First-principles data

* α-cristobalite SiO2(101) slab bearing 4.9 single silanols (≡Si-OH) per square nanometer of surface, band of the bend of OH bonded to Si (mixed with the Si-O stretch of OH bonded to Si; motion of the slab's own bonds; one mode per cell) at the reacting site before the step O-H* + HfCp(NMe2)3 → O-Hf(NMe2)3* + CpH, 1.6 nm² cell: r2SCAN+rVV10 (remark: not checked against measurements) infrared intensity (per cell, field normal to the surface) 2.2 km/mol
* Si(111)–OH at 100% coverage of the Si atop sites, band of the bend of OH bonded to Si (4 modes per cell) at the reacting site after the step O-H* + MoO2Cl2 → O-MoO2Cl* + HCl, 1.2 nm² cell: r2SCAN+rVV10 (remark: not checked against measurements; an idealized termination; the product may have lower forms) infrared intensity (per cell, field normal to the surface) 100 km/mol